With r²SCAN+rVV10 with HSE06 band edges, we obtain for the point defect Se$_{\mathrm{Te}}$ in skippenite (Bi$_2$TeSe$_2$) (in the growth that favours it most) (remark: Its formation energy is below zero at every Fermi level, so either the crystal takes up this defect in bulk, or a competing phase that would limit it isn't listed) a formation energy (E$_F$ = E$_g$/2) of -0.12 eV.

With r²SCAN with HSE06 band edges, we obtain for the point defect S$_{\mathrm{O}}$ in magnesite (MgCO$_3$) (R$\bar{3}$c, no. 167) (in the growth that favours it most) (remark: further charges may be stable) a formation energy (E$_F$ = E$_g$/2) of 2.21 eV.

With r²SCAN+rVV10 with HSE06 band edges, we obtain for O on S's site in 3R-WS2 (R3m) (site 3a at 0 0 0.25, in the growth that favours it most) a formation energy (E$_F$ = E$_g$/2) of 0.45 eV.

With r²SCAN with HSE06 band edges, we obtain for the point defect F$_{\mathrm{O}}$ in orthorhombic BiMg$_2$O$_2$(PO$_4$) (Pnma, no. 62) (site 8d at 0.0 0.5 0.83, in the growth that favours it most) a formation energy (E$_F$ = E$_g$/2) of 0.42 eV.